Relaxed structures from a DFT study of interstitial H near the interface of pseudomorphic Al0.5Ga0.5N on GaN(0001)

They can include metastable forms and reference structures, such as a clean host or a free molecule. Learned potentials proposed many of the starting structures, and made any amorphous part.

A periodic cell (Al40Ga120HN160, charge -1), relaxed in HSE06:
321
Lattice="12.7344 0 0 0 11.0283 0 0 0 25.6158" pbc="T T T"
N 3.183 1.837 0.683
N 6.371 1.841 0.733
N 9.551 1.839 0.682
N 1.596 4.601 0.691
N 4.781 4.596 0.732
N 7.957 4.595 0.687
N 11.143 4.604 0.735
N 3.195 7.35 0.733
N 0.001 7.352 0.682
N 6.368 7.353 0.689
N 9.549 7.35 0.735
N 4.782 10.11 0.689
N 7.958 10.113 0.734
N 11.105 10.087 0.747
N 0.003 1.883 0.781
N 1.633 10.089 0.78
Ga 1.588 0.917 1.347
Ga 4.769 0.917 1.333
Ga 7.97 0.923 1.346
Ga 11.148 0.913 1.337
Ga 3.178 3.672 1.333
Ga 6.375 3.679 1.347
Ga 9.551 3.673 1.332
Ga 1.592 6.437 1.331
Ga 4.784 6.434 1.347
Ga 7.957 6.43 1.333
Ga 11.149 6.443 1.345
Ga 6.366 9.192 1.333
Ga 12.732 9.198 1.337
Ga 0.007 3.7 1.361
Ga 3.208 9.185 1.361
Ga 9.541 9.185 1.363
N 1.597 0.922 3.316
N 4.776 0.919 3.302
N 7.963 0.922 3.31
N 11.14 0.921 3.311
N 0.004 3.691 3.326
N 3.185 3.677 3.302
N 6.371 3.678 3.309
N 9.551 3.677 3.301
N 1.595 6.436 3.302
N 4.782 6.433 3.31
N 7.958 6.431 3.302
N 11.145 6.438 3.31
N 0.001 9.188 3.311
N 3.198 9.187 3.325
N 6.368 9.19 3.303
N 9.544 9.187 3.328
Ga 0.002 1.843 3.926
Ga 3.186 1.839 3.934
Ga 6.369 1.838 3.929
Ga 9.554 1.84 3.935
Ga 1.597 4.601 3.937
Ga 4.777 4.595 3.93
Ga 7.962 4.596 3.933
Ga 11.142 4.6 3.934
Ga 0.004 7.354 3.935
Ga 3.188 7.351 3.935
Ga 6.371 7.354 3.933
Ga 9.55 7.351 3.936
Ga 1.596 10.108 3.926
Ga 4.782 10.111 3.939
Ga 7.957 10.111 3.936
Ga 11.143 10.11 3.93
N 0.002 1.84 5.896
N 3.188 1.84 5.898
N 6.369 1.84 5.894
N 9.552 1.841 5.899
N 1.597 4.598 5.9
N 4.778 4.596 5.895
N 7.961 4.596 5.896
N 11.143 4.598 5.899
N 0.003 7.352 5.899
N 3.187 7.352 5.899
N 6.37 7.354 5.897
N 9.552 7.351 5.9
N 1.595 10.11 5.896
N 4.78 10.112 5.901
N 7.959 10.112 5.9
N 11.145 10.11 5.898
Ga 1.593 0.92 6.521
Ga 4.779 0.922 6.525
Ga 7.96 0.921 6.525
Ga 11.146 0.921 6.521
Ga 0.002 3.678 6.522
Ga 3.187 3.678 6.525
Ga 6.369 3.677 6.523
Ga 9.553 3.678 6.525
Ga 1.595 6.435 6.526
Ga 4.778 6.434 6.524
Ga 7.961 6.434 6.525
Ga 11.145 6.435 6.526
Ga 0.003 9.192 6.521
Ga 3.186 9.192 6.523
Ga 6.37 9.192 6.527
Ga 9.553 9.192 6.523
N 1.594 0.92 8.486
N 4.778 0.921 8.485
N 7.96 0.921 8.488
N 11.145 0.921 8.483
N 0.002 3.678 8.486
N 3.187 3.678 8.485
N 6.369 3.677 8.486
N 9.553 3.678 8.485
N 1.595 6.435 8.486
N 4.778 6.434 8.487
N 7.961 6.434 8.485
N 11.145 6.435 8.489
N 0.003 9.192 8.483
N 3.186 9.191 8.487
N 6.37 9.191 8.486
N 9.552 9.191 8.487
Ga 0.001 1.839 9.114
Ga 3.187 1.84 9.114
Ga 6.368 1.839 9.117
Ga 9.555 1.84 9.114
Ga 1.595 4.597 9.114
Ga 4.777 4.596 9.117
Ga 7.962 4.597 9.115
Ga 11.144 4.596 9.116
Ga 0.004 7.355 9.114
Ga 3.185 7.353 9.117
Ga 6.371 7.354 9.115
Ga 9.552 7.353 9.117
Ga 1.593 10.11 9.115
Ga 4.779 10.111 9.114
Ga 7.96 10.11 9.117
Ga 11.146 10.111 9.112
N 0 1.838 11.076
N 3.189 1.841 11.072
N 6.367 1.839 11.078
N 9.555 1.841 11.072
N 1.597 4.598 11.072
N 4.776 4.595 11.078
N 7.963 4.598 11.072
N 11.142 4.595 11.077
N 0.005 7.355 11.072
N 3.184 7.352 11.078
N 6.372 7.355 11.073
N 9.55 7.352 11.078
N 1.592 10.109 11.077
N 4.78 10.112 11.072
N 7.959 10.109 11.078
N 11.147 10.112 11.071
Ga 1.596 0.922 11.702
Ga 4.776 0.919 11.714
Ga 7.963 0.922 11.703
Ga 11.143 0.919 11.713
Ga 0.004 3.679 11.702
Ga 3.184 3.676 11.714
Ga 6.371 3.679 11.704
Ga 9.551 3.676 11.714
Ga 1.592 6.434 11.713
Ga 4.78 6.436 11.704
Ga 7.959 6.434 11.715
Ga 11.147 6.436 11.702
Ga 0 9.191 11.713
Ga 3.188 9.193 11.703
Ga 6.367 9.19 11.714
Ga 9.555 9.193 11.703
N 1.626 0.939 13.655
N 4.748 0.903 13.68
N 7.992 0.938 13.656
N 11.115 0.903 13.679
N 0.034 3.696 13.654
N 3.157 3.661 13.679
N 6.401 3.696 13.657
N 9.523 3.661 13.68
N 1.565 6.418 13.679
N 7.931 6.418 13.681
N 4.81 6.453 13.657
N 11.176 6.453 13.655
N 3.218 9.21 13.655
N 6.34 9.174 13.68
N 9.584 9.21 13.655
N 12.707 9.174 13.679
Ga 0.005 1.841 14.275
Al 3.186 1.839 14.262
Ga 6.373 1.842 14.277
Al 9.552 1.839 14.262
Al 1.594 4.596 14.261
Ga 4.781 4.599 14.278
Al 7.96 4.597 14.264
Ga 11.148 4.598 14.275
Al 0.002 7.353 14.262
Ga 3.19 7.355 14.277
Al 6.369 7.354 14.266
Ga 9.556 7.355 14.277
Ga 1.598 10.112 14.275
Al 4.778 10.11 14.263
Ga 7.964 10.112 14.277
Al 11.144 10.11 14.262
N 3.156 1.822 16.155
N 9.52 1.822 16.155
N 0.032 1.857 16.227
N 6.399 1.858 16.231
N 1.563 4.578 16.153
N 4.808 4.616 16.232
N 7.929 4.581 16.157
N 11.174 4.613 16.228
N 6.338 7.337 16.159
N 12.705 7.333 16.155
N 3.217 7.37 16.231
N 9.582 7.371 16.23
N 1.625 10.127 16.229
N 4.748 10.092 16.155
N 7.99 10.127 16.23
N 11.113 10.092 16.154
Al 1.601 0.924 16.796
Ga 4.771 0.914 16.804
Al 7.966 0.923 16.799
Ga 11.136 0.916 16.801
Al 0.009 3.682 16.797
Ga 3.178 3.675 16.803
Al 6.376 3.683 16.802
Ga 9.544 3.675 16.803
Ga 1.588 6.428 16.804
Al 4.785 6.44 16.804
Ga 7.953 6.431 16.81
Al 11.149 6.437 16.799
Al 3.194 9.195 16.8
Ga 6.362 9.188 16.81
Al 9.559 9.195 16.799
Ga 12.729 9.185 16.802
N 1.632 0.942 18.682
N 7.992 0.938 18.686
N 0.038 3.7 18.685
N 6.405 3.7 18.693
N 4.814 6.458 18.695
N 11.176 6.451 18.687
N 3.225 9.211 18.688
N 9.587 9.211 18.687
N 4.75 0.9 18.756
N 11.111 0.904 18.751
N 3.157 3.663 18.755
N 9.521 3.665 18.755
N 1.568 6.413 18.756
N 7.931 6.421 18.764
N 6.34 9.176 18.765
N 12.707 9.169 18.752
Ga 0.012 1.846 19.329
Al 3.186 1.839 19.323
Ga 6.379 1.846 19.338
Al 9.542 1.84 19.323
Al 1.588 4.59 19.338
Ga 4.787 4.605 19.34
Al 7.957 4.597 19.338
Ga 11.156 4.599 19.34
Al 12.732 7.342 19.325
Ga 3.194 7.362 19.343
Al 6.365 7.354 19.341
Ga 9.566 7.363 19.345
Ga 1.605 10.115 19.33
Al 4.772 10.107 19.341
Ga 7.975 10.116 19.345
Al 11.141 10.107 19.327
N 3.167 1.828 21.201
N 9.5 1.83 21.2
N 1.559 4.567 21.226
N 7.926 4.586 21.226
N 6.336 7.339 21.23
N 12.703 7.309 21.201
N 4.742 10.091 21.231
N 11.116 10.092 21.206
N 0.035 1.854 21.274
N 6.399 1.863 21.293
N 4.81 4.622 21.296
N 11.177 4.604 21.295
N 3.214 7.375 21.299
N 9.591 7.377 21.302
N 1.626 10.128 21.275
N 8 10.13 21.302
Al 1.613 0.93 21.847
Ga 11.121 0.924 21.842
Ga 12.729 9.165 21.843
Ga 4.767 0.918 21.869
Al 7.967 0.928 21.869
Al 0.01 3.662 21.888
Ga 3.178 3.67 21.868
Al 6.376 3.687 21.87
Ga 9.541 3.671 21.868
Ga 1.582 6.42 21.871
Al 4.783 6.446 21.874
Ga 7.956 6.438 21.875
Al 11.155 6.429 21.872
Al 3.18 9.203 21.89
Ga 6.363 9.193 21.877
Al 9.582 9.207 21.895
N 1.696 0.977 23.704
N 4.756 0.905 23.825
N 7.979 0.947 23.761
N 11.03 0.953 23.754
N 0.039 3.662 23.777
N 3.167 3.665 23.825
N 6.405 3.708 23.764
N 9.504 3.672 23.824
N 1.57 6.388 23.826
N 7.933 6.432 23.83
N 11.176 6.428 23.764
N 4.814 6.467 23.767
N 12.711 9.072 23.755
N 3.2 9.227 23.778
N 6.343 9.182 23.832
N 9.637 9.239 23.785
Ga 0.002 1.723 24.422
Al 3.195 1.842 24.39
Ga 6.373 1.846 24.392
Al 9.528 1.851 24.387
Al 1.585 4.569 24.402
Ga 4.783 4.612 24.392
Al 7.958 4.61 24.401
Ga 11.16 4.573 24.391
Al 0.002 7.319 24.387
Ga 3.18 7.375 24.39
Al 6.369 7.363 24.402
Ga 9.581 7.382 24.392
Al 4.761 10.11 24.401
Ga 7.998 10.117 24.392
Ga 1.497 10.164 24.421
Al 11.281 10.187 24.444
H 12.718 11.017 25.042

A periodic cell (Al80Ga240HN320, charge +1), relaxed in HSE06:
641
Lattice="12.7344 11.0283 0 -12.7344 11.0283 0 0 0 25.6158" pbc="T T T"
N -4.773 4.592 0.679
N -1.586 4.594 0.724
N 1.583 4.59 0.679
N 4.772 4.594 0.724
N -0.003 7.35 0.68
N -6.369 7.351 0.68
N -3.183 7.354 0.724
N 3.186 7.353 0.724
N 6.364 7.351 0.68
N -11.141 10.116 0.724
N -7.963 10.109 0.68
N -4.775 10.111 0.724
N -1.594 10.108 0.68
N 1.593 10.11 0.724
N 4.773 10.109 0.68
N 7.961 10.111 0.724
N 11.14 10.116 0.679
N -9.56 12.862 0.679
N -6.366 12.869 0.724
N -3.186 12.866 0.679
N 0.001 12.868 0.724
N 3.181 12.866 0.68
N 6.369 12.868 0.724
N 9.554 12.862 0.679
N -4.779 15.622 0.679
N -1.59 15.626 0.724
N 1.589 15.624 0.679
N 4.778 15.624 0.724
N -3.182 18.381 0.723
N -0.003 18.386 0.679
N 3.185 18.381 0.723
N 0 1.839 0.975
Ga -3.19 3.674 1.343
Ga 3.178 3.674 1.342
Ga -4.781 6.431 1.336
Ga 1.589 6.438 1.337
Ga 4.78 6.436 1.349
Ga -6.371 9.187 1.335
Ga -3.179 9.196 1.348
Ga -0.006 9.19 1.335
Ga 3.188 9.195 1.348
Ga 6.36 9.187 1.335
Ga -7.957 11.944 1.337
Ga -1.597 11.945 1.334
Ga 4.768 11.945 1.335
Ga -4.769 11.951 1.348
Ga 1.596 11.951 1.347
Ga -6.363 14.708 1.349
Ga -3.189 14.702 1.334
Ga 0.004 14.707 1.348
Ga 3.178 14.702 1.334
Ga 6.371 14.708 1.349
Ga -4.782 17.458 1.335
Ga -1.587 17.464 1.349
Ga 1.586 17.458 1.335
Ga 4.781 17.463 1.349
Ga -0.006 20.216 1.343
Ga 0.005 3.742 1.415
Ga -1.591 6.444 1.351
Ga -9.541 9.187 1.351
Ga 9.55 9.187 1.35
Ga -11.083 11.919 1.416
Ga 7.955 11.949 1.351
Ga 11.083 11.914 1.401
N -3.184 3.674 3.301
N 0.001 3.689 3.345
N 3.178 3.674 3.3
N -4.778 6.432 3.295
N -1.592 6.434 3.304
N 1.59 6.432 3.296
N 4.776 6.434 3.303
N -9.551 9.191 3.305
N -6.37 9.19 3.295
N -3.183 9.192 3.303
N -0.003 9.188 3.295
N 3.185 9.192 3.303
N 6.365 9.19 3.295
N 9.553 9.191 3.304
N -11.132 11.943 3.346
N -7.962 11.948 3.296
N -4.774 11.949 3.302
N -1.594 11.946 3.294
N 1.593 11.948 3.302
N 4.773 11.947 3.294
N 7.96 11.95 3.304
N 11.13 11.941 3.337
N -6.367 14.706 3.303
N -3.186 14.704 3.294
N 0.001 14.706 3.302
N 3.181 14.704 3.294
N 6.369 14.706 3.303
N -4.778 17.461 3.295
N -1.59 17.464 3.303
N 1.589 17.462 3.295
N 4.777 17.463 3.303
N -0.003 20.221 3.301
Ga -4.777 4.597 3.939
Ga 4.775 4.596 3.936
Ga -6.367 7.353 3.936
Ga -3.187 7.354 3.934
Ga 0 7.354 3.938
Ga 3.183 7.354 3.934
Ga 6.368 7.353 3.936
Ga -7.958 10.11 3.939
Ga -4.777 10.11 3.933
Ga -1.592 10.111 3.935
Ga 1.59 10.11 3.932
Ga 4.775 10.111 3.936
Ga 7.957 10.108 3.936
Ga -6.366 12.866 3.934
Ga -3.182 12.867 3.935
Ga -0.002 12.866 3.931
Ga 3.183 12.867 3.935
Ga 6.363 12.866 3.934
Ga -4.775 15.624 3.936
Ga -1.593 15.623 3.932
Ga 1.592 15.624 3.935
Ga 4.773 15.623 3.933
Ga -3.186 18.378 3.934
Ga 0 18.379 3.939
Ga 3.183 18.378 3.934
Ga -0.002 1.838 3.958
Ga -1.602 4.603 3.956
Ga 1.6 4.604 3.959
Ga -11.142 10.098 3.956
Ga 11.14 10.099 3.959
Ga -9.54 12.871 3.959
Ga 9.54 12.871 3.959
N -0.001 1.838 5.909
N -4.776 4.596 5.895
N -1.596 4.597 5.907
N 1.594 4.597 5.908
N 4.774 4.595 5.893
N -6.368 7.353 5.893
N -3.185 7.353 5.892
N -0.001 7.352 5.895
N 3.182 7.353 5.892
N 6.366 7.353 5.893
N -11.144 10.106 5.907
N -7.96 10.11 5.895
N -4.777 10.11 5.891
N -1.592 10.11 5.892
N 1.59 10.109 5.89
N 4.775 10.11 5.892
N 7.958 10.11 5.893
N 11.142 10.106 5.909
N -9.548 12.869 5.909
N -6.368 12.866 5.892
N -3.184 12.867 5.891
N -0.001 12.866 5.889
N 3.183 12.867 5.891
N 6.366 12.866 5.892
N 9.547 12.868 5.909
N -4.776 15.624 5.892
N -1.593 15.624 5.89
N 1.591 15.624 5.892
N 4.774 15.623 5.891
N -3.185 18.38 5.892
N -0.001 18.381 5.895
N 3.183 18.38 5.892
Ga -3.188 3.679 6.54
Ga -0.001 3.679 6.539
Ga 3.187 3.679 6.54
Ga -4.776 6.435 6.528
Ga -1.594 6.437 6.534
Ga 1.592 6.438 6.534
Ga 4.774 6.434 6.528
Ga -9.549 9.187 6.534
Ga -6.367 9.191 6.527
Ga -3.185 9.191 6.526
Ga -0.001 9.192 6.527
Ga 3.182 9.191 6.526
Ga 6.366 9.191 6.527
Ga 9.546 9.187 6.534
Ga -11.142 11.946 6.539
Ga -7.956 11.946 6.534
Ga -4.776 11.947 6.526
Ga -1.592 11.948 6.525
Ga 1.59 11.948 6.525
Ga 4.773 11.948 6.527
Ga 7.954 11.946 6.534
Ga 11.14 11.946 6.539
Ga -6.368 14.704 6.528
Ga -3.184 14.704 6.526
Ga -0.001 14.704 6.525
Ga 3.183 14.704 6.526
Ga 6.365 14.704 6.528
Ga -4.777 17.461 6.527
Ga -1.594 17.46 6.528
Ga 1.591 17.461 6.528
Ga 4.774 17.46 6.527
Ga -0.001 20.214 6.54
N -3.185 3.677 8.493
N -0.002 3.677 8.495
N 3.183 3.677 8.493
N -4.776 6.434 8.485
N -1.593 6.434 8.491
N 1.591 6.435 8.489
N 4.774 6.433 8.487
N -9.551 9.19 8.492
N -6.368 9.191 8.484
N -3.185 9.191 8.485
N -0.001 9.191 8.483
N 3.182 9.191 8.485
N 6.366 9.191 8.484
N 9.548 9.19 8.492
N -11.144 11.947 8.495
N -7.959 11.947 8.489
N -4.777 11.947 8.485
N -1.593 11.948 8.482
N 1.59 11.947 8.484
N 4.774 11.948 8.483
N 7.956 11.947 8.492
N 11.141 11.947 8.493
N -6.369 14.704 8.487
N -3.185 14.705 8.482
N -0.001 14.704 8.484
N 3.182 14.704 8.482
N 6.366 14.704 8.487
N -4.776 17.461 8.484
N -1.593 17.461 8.487
N 1.591 17.461 8.485
N 4.774 17.461 8.486
N -0.001 20.218 8.493
Ga -0.002 1.838 9.128
Ga -4.777 4.597 9.121
Ga -1.595 4.596 9.127
Ga 1.592 4.597 9.124
Ga 4.775 4.596 9.124
Ga -6.368 7.353 9.117
Ga -3.187 7.353 9.122
Ga 0 7.355 9.121
Ga 3.182 7.353 9.122
Ga 6.367 7.353 9.117
Ga -11.144 10.108 9.126
Ga -7.958 10.109 9.121
Ga -4.777 10.109 9.119
Ga -1.592 10.111 9.116
Ga 1.589 10.11 9.118
Ga 4.775 10.11 9.116
Ga 7.955 10.108 9.124
Ga 11.141 10.109 9.124
Ga -9.549 12.867 9.124
Ga -6.368 12.866 9.122
Ga -3.183 12.867 9.116
Ga -0.002 12.866 9.118
Ga 3.183 12.867 9.116
Ga 6.363 12.866 9.122
Ga 9.549 12.867 9.124
Ga -4.775 15.624 9.117
Ga -1.594 15.622 9.119
Ga 1.591 15.623 9.116
Ga 4.772 15.622 9.119
Ga -3.186 18.378 9.122
Ga 0 18.379 9.121
Ga 3.182 18.378 9.122
N -0.004 1.837 11.087
N -4.775 4.597 11.077
N -1.596 4.594 11.086
N 1.593 4.597 11.081
N 4.772 4.594 11.083
N -6.367 7.353 11.074
N -3.188 7.351 11.081
N 0.001 7.354 11.077
N 3.18 7.351 11.081
N 6.368 7.354 11.074
N -11.146 10.108 11.086
N -7.958 10.11 11.078
N -4.779 10.108 11.079
N -1.591 10.111 11.073
N 1.588 10.108 11.078
N 4.776 10.111 11.073
N 7.955 10.108 11.083
N 11.143 10.11 11.081
N -9.55 12.868 11.081
N -6.371 12.865 11.081
N -3.183 12.868 11.072
N -0.004 12.865 11.078
N 3.184 12.868 11.072
N 6.363 12.865 11.081
N 9.551 12.867 11.081
N -4.774 15.625 11.073
N -1.595 15.621 11.078
N 1.592 15.624 11.073
N 4.771 15.622 11.079
N -3.187 18.379 11.081
N 0.001 18.381 11.077
N 3.18 18.379 11.081
Ga -3.188 3.675 11.72
Ga 0.001 3.678 11.711
Ga 3.181 3.675 11.721
Ga -4.78 6.433 11.716
Ga -1.592 6.436 11.708
Ga 1.588 6.433 11.719
Ga 4.776 6.435 11.706
Ga -9.55 9.19 11.708
Ga -6.37 9.189 11.716
Ga -3.183 9.193 11.705
Ga -0.004 9.191 11.716
Ga 3.183 9.193 11.705
Ga 6.362 9.189 11.716
Ga 9.551 9.19 11.708
Ga -11.142 11.948 11.711
Ga -7.961 11.946 11.719
Ga -4.774 11.948 11.704
Ga -1.595 11.946 11.715
Ga 1.592 11.949 11.704
Ga 4.77 11.946 11.715
Ga 7.958 11.948 11.708
Ga 11.139 11.946 11.722
Ga -6.365 14.706 11.705
Ga -3.187 14.703 11.715
Ga 0 14.705 11.704
Ga 3.179 14.703 11.715
Ga 6.366 14.706 11.706
Ga -4.779 17.459 11.716
Ga -1.592 17.461 11.705
Ga 1.588 17.458 11.716
Ga 4.776 17.462 11.705
Ga -0.004 20.216 11.72
N -3.215 3.659 13.69
N 0.03 3.693 13.668
N 3.152 3.659 13.69
N -4.807 6.417 13.684
N 1.561 6.416 13.687
N -1.563 6.451 13.663
N 4.805 6.452 13.66
N -9.521 9.208 13.663
N -6.397 9.173 13.683
N -3.154 9.209 13.659
N -0.031 9.175 13.683
N 3.213 9.209 13.659
N 6.335 9.173 13.683
N 9.58 9.208 13.664
N -7.99 11.93 13.687
N -1.623 11.93 13.682
N 4.743 11.93 13.683
N 11.112 11.93 13.692
N -11.114 11.966 13.668
N -4.745 11.965 13.659
N 1.621 11.966 13.659
N 7.988 11.966 13.663
N -6.337 14.722 13.66
N -3.215 14.687 13.683
N 0.03 14.722 13.659
N 3.152 14.687 13.683
N 6.396 14.722 13.66
N -4.807 17.444 13.683
N 1.561 17.443 13.684
N -1.562 17.478 13.66
N 4.805 17.479 13.66
N -0.031 20.201 13.69
Ga 0.002 1.84 14.282
Al -4.78 4.596 14.262
Ga -1.59 4.598 14.279
Al 1.589 4.596 14.267
Ga 4.779 4.598 14.275
Al -6.37 7.352 14.263
Ga -3.184 7.356 14.275
Al -0.002 7.355 14.262
Ga 3.186 7.356 14.275
Al 6.365 7.352 14.263
Ga -11.14 10.11 14.279
Al -7.959 10.108 14.262
Ga -4.773 10.111 14.276
Al -1.594 10.11 14.263
Ga 1.593 10.112 14.276
Al 4.772 10.109 14.262
Ga 7.958 10.11 14.275
Al 11.14 10.108 14.266
Al -9.552 12.865 14.267
Ga -6.364 12.868 14.275
Al -3.185 12.866 14.262
Ga 0.001 12.868 14.276
Al 3.18 12.866 14.262
Ga 6.366 12.868 14.275
Al 9.548 12.865 14.266
Al -4.776 15.623 14.263
Ga -1.59 15.623 14.276
Al 1.589 15.621 14.263
Ga 4.775 15.625 14.276
Ga -3.182 18.38 14.275
Al -0.002 18.377 14.262
Ga 3.185 18.38 14.275
N 0.028 1.855 16.249
N -4.812 4.578 16.159
N -1.562 4.613 16.243
N 1.556 4.577 16.168
N 4.806 4.614 16.234
N -6.401 7.334 16.16
N -0.033 7.338 16.159
N 6.335 7.334 16.16
N -3.157 7.371 16.234
N 3.213 7.371 16.234
N -11.114 10.127 16.243
N -7.99 10.089 16.159
N -4.747 10.127 16.235
N -1.625 10.092 16.16
N 1.62 10.127 16.235
N 4.742 10.091 16.16
N 7.984 10.125 16.234
N 11.108 10.092 16.167
N -9.585 12.846 16.168
N -3.216 12.848 16.159
N 3.149 12.848 16.159
N 9.518 12.846 16.167
N -6.337 12.884 16.234
N 0.028 12.883 16.235
N 6.393 12.884 16.234
N -4.807 15.605 16.16
N -1.564 15.639 16.235
N 1.558 15.603 16.16
N 4.802 15.64 16.235
N -3.156 18.395 16.234
N -0.033 18.358 16.159
N 3.211 18.395 16.234
Ga -3.199 3.675 16.793
Al 0.004 3.68 16.803
Ga 3.179 3.674 16.794
Ga -4.786 6.43 16.8
Al -1.588 6.444 16.792
Ga 1.582 6.436 16.796
Al 4.781 6.438 16.796
Al -9.541 9.19 16.792
Ga -6.374 9.185 16.801
Al -3.179 9.196 16.797
Ga -0.01 9.189 16.801
Al 3.188 9.196 16.797
Ga 6.355 9.185 16.801
Al 9.549 9.189 16.792
Al -11.138 11.95 16.803
Ga -7.962 11.939 16.796
Ga -1.601 11.943 16.802
Ga 4.763 11.943 16.8
Al 7.957 11.948 16.792
Ga 11.132 11.942 16.804
Al -4.769 11.951 16.796
Al 1.595 11.951 16.797
Al -6.36 14.708 16.796
Ga -3.193 14.698 16.801
Al 0.004 14.706 16.797
Ga 3.173 14.698 16.801
Al 6.369 14.708 16.796
Ga -4.786 17.455 16.8
Al -1.588 17.461 16.796
Ga 1.583 17.453 16.8
Al 4.78 17.463 16.796
Ga -0.009 20.207 16.793
N 0.033 3.693 18.715
N -1.559 6.462 18.688
N 4.809 6.455 18.692
N -9.511 9.205 18.688
N -3.15 9.213 18.692
N 3.217 9.213 18.692
N 9.577 9.205 18.687
N -11.112 11.968 18.715
N -4.74 11.968 18.692
N 1.624 11.968 18.693
N 7.985 11.964 18.687
N -6.332 14.724 18.692
N 0.033 14.724 18.693
N 6.399 14.724 18.692
N -1.56 17.479 18.692
N 4.81 17.48 18.692
N -3.223 3.662 18.754
N 3.158 3.662 18.754
N -4.808 6.417 18.762
N 1.56 6.423 18.756
N -6.397 9.172 18.762
N -0.032 9.176 18.762
N 6.333 9.172 18.762
N -7.985 11.926 18.756
N -1.623 11.93 18.762
N 4.741 11.93 18.761
N 11.112 11.93 18.785
N -3.215 14.686 18.762
N 3.151 14.686 18.762
N -4.809 17.442 18.761
N 1.561 17.441 18.762
N -0.032 20.192 18.754
Ga 0.007 1.843 19.327
Al -4.789 4.596 19.326
Ga -1.602 4.615 19.307
Al 1.601 4.606 19.309
Ga 4.79 4.604 19.327
Al -6.374 7.35 19.329
Al 6.361 7.35 19.329
Ga -3.179 7.364 19.328
Al -0.006 7.356 19.326
Ga 3.194 7.363 19.327
Ga -11.131 10.092 19.307
Al -7.961 10.104 19.326
Ga -4.767 10.116 19.33
Al -1.598 10.109 19.329
Ga 1.599 10.117 19.33
Al 4.768 10.108 19.329
Ga 7.962 10.112 19.327
Al 11.133 10.086 19.308
Al -9.538 12.871 19.309
Ga -6.354 12.872 19.327
Al -3.188 12.864 19.33
Ga 0.007 12.871 19.331
Al 3.175 12.863 19.329
Ga 6.368 12.872 19.327
Al 9.525 12.871 19.308
Al -4.78 15.619 19.329
Ga -1.584 15.625 19.33
Al 1.585 15.618 19.329
Ga 4.781 15.627 19.33
Ga -3.179 18.379 19.327
Al -0.006 18.368 19.326
Ga 3.194 18.379 19.328
N -4.815 4.578 21.221
N 1.579 4.597 21.2
N -6.403 7.333 21.223
N -0.035 7.335 21.222
N 6.333 7.333 21.223
N -7.993 10.089 21.222
N -1.627 10.091 21.224
N 4.74 10.091 21.223
N 11.101 10.057 21.201
N -3.217 12.847 21.223
N 3.146 12.847 21.223
N -9.557 12.855 21.2
N 9.484 12.857 21.201
N -4.81 15.602 21.223
N 1.556 15.602 21.223
N -0.035 18.356 21.221
N -1.582 4.634 21.269
N 4.809 4.615 21.291
N -3.159 7.377 21.291
N 3.218 7.377 21.291
N -11.105 10.1 21.269
N -4.746 10.13 21.293
N 1.622 10.129 21.293
N 7.989 10.127 21.292
N -6.33 12.886 21.291
N 0.03 12.884 21.293
N 6.389 12.886 21.291
N -1.561 15.639 21.293
N 4.804 15.64 21.293
N -3.156 18.39 21.291
N 3.216 18.391 21.291
N 0.03 1.856 21.386
Al 0.005 3.776 21.782
Al -11.054 11.903 21.782
Ga 11.037 11.887 21.771
Ga -3.204 3.68 21.854
Ga 3.184 3.677 21.854
Ga -4.788 6.432 21.86
Ga 1.59 6.448 21.859
Al 4.782 6.44 21.861
Al -1.595 6.455 21.859
Al -9.534 9.178 21.859
Ga -6.374 9.184 21.86
Al -3.18 9.2 21.862
Ga -0.011 9.191 21.861
Al 3.189 9.199 21.862
Ga 6.353 9.184 21.86
Al 9.543 9.175 21.86
Ga -7.948 11.939 21.859
Ga -1.601 11.943 21.861
Ga 4.758 11.943 21.861
Al 7.941 11.949 21.86
Al -4.765 11.952 21.862
Al 1.595 11.952 21.863
Al -6.359 14.708 21.862
Ga -3.193 14.698 21.861
Al 0.005 14.706 21.863
Ga 3.172 14.698 21.861
Al 6.368 14.708 21.862
Ga -4.788 17.451 21.861
Al -1.588 17.459 21.862
Ga 1.583 17.45 21.86
Al 4.782 17.461 21.862
Ga -0.007 20.199 21.854
Ga -0.001 1.839 23.649
N 0.034 3.736 23.698
N -11.075 11.948 23.699
N -3.213 3.656 23.815
N 3.144 3.654 23.814
N -4.809 6.413 23.82
N 1.558 6.413 23.819
N -1.557 6.452 23.756
N 4.809 6.453 23.758
N -9.518 9.212 23.756
N -6.402 9.171 23.82
N -3.149 9.212 23.758
N -0.034 9.171 23.82
N 3.219 9.211 23.758
N 6.334 9.172 23.82
N 9.588 9.213 23.756
N -7.995 11.929 23.819
N -1.626 11.928 23.821
N 4.741 11.929 23.82
N 11.089 11.917 23.766
N -4.74 11.969 23.758
N 1.627 11.968 23.758
N 7.997 11.969 23.756
N -6.334 14.725 23.758
N -3.218 14.686 23.82
N 0.035 14.726 23.758
N 3.15 14.686 23.82
N 6.404 14.725 23.758
N -4.81 17.443 23.82
N 1.557 17.444 23.82
N -1.557 17.484 23.757
N 4.811 17.482 23.758
N -0.033 20.205 23.815
Al -4.782 4.595 24.396
Ga -1.596 4.604 24.39
Al 1.595 4.597 24.395
Ga 4.783 4.6 24.388
Al -6.371 7.35 24.397
Ga -3.181 7.36 24.388
Al -0.004 7.353 24.396
Ga 3.191 7.359 24.388
Al 6.363 7.351 24.397
Ga -11.137 10.102 24.39
Al -7.961 10.107 24.396
Ga -4.77 10.114 24.388
Al -1.596 10.109 24.397
Ga 1.597 10.114 24.388
Al 4.771 10.108 24.397
Ga 7.962 10.112 24.388
Al 11.14 10.1 24.396
Al -9.548 12.869 24.395
Ga -6.359 12.871 24.389
Al -3.186 12.865 24.397
Ga 0.005 12.87 24.388
Al 3.178 12.865 24.397
Ga 6.369 12.871 24.388
Al 9.541 12.87 24.396
Al -4.779 15.621 24.397
Ga -1.586 15.626 24.388
Al 1.587 15.621 24.397
Ga 4.78 15.626 24.388
Ga -3.179 18.38 24.388
Al -0.004 18.376 24.396
Ga 3.19 18.38 24.388
H 0.009 1.839 25.588
